{"compound": "B2C2La", "space_group": "I4/mcm, no. 140", "method": "DFT (r2SCAN)", "hyperbolic bandwidth [eV]": 0.32, "mean imaginary part of the interband dielectric function from 800 to 2500 nm": 1.0}
{"compound": "BiBr6Ho", "space_group": "C2, no. 5", "method": "r2SCAN+rVV10", "NN Ho–Br separation [Å]": 2.78, "NN Bi–Br separation [Å]": 2.86}